Simulation summary

| Compound | Symmetry | Functional | Volume [Å³/atom] |
|---|---|---|---|
| BaSr2Cl6 | P-6 | PBE+D4 | 26.9 |